Task: estimate the r²SCAN result for Ga3NbNi12 (space group P4/mmm).
Answer: G 96.8 GPa, modulus of elasticity in tension 252 GPa, Poisson ratio (ν) 0.30, crystal density 9.24 g/cm³, incompressibility K 210 GPa and universal anisotropy index (5G_V/G_R + K_V/K_R − 6) 0.75

Task: estimate the r²SCAN result for Au4InPd (space group C2/m).
Answer: number of electrons in occupied 4d states per Pd atom 9.4, centroid of the occupied Pd 4d PDOS (E_F = 0) -2.53 eV, number of electrons in occupied 5d states per Au atom 9.7, centroid of the occupied Au 5d PDOS (E_F = 0) -4.61 eV, number of electrons in occupied 5s states per In atom 1.3 and centroid of the occupied In 5s PDOS (E_F = 0) -6.25 eV

Q: What does r²SCAN give for W6AlSi (space group Pm-3)?
A: The G is 158 GPa, the modulus of elasticity in tension is 400 GPa, the Poisson ratio (ν) is 0.26, the crystal density is 15.9 g/cm³, the incompressibility K is 283 GPa and the universal anisotropy index (5G_V/G_R + K_V/K_R − 6) is 0.29.

Q: What does r²SCAN give for the 151Eu Mössbauer spectrum of EuAgW2O8 (space group C2/m)?
A: The Eu isomer shift relative to EuF3 is 1.2 mm/s.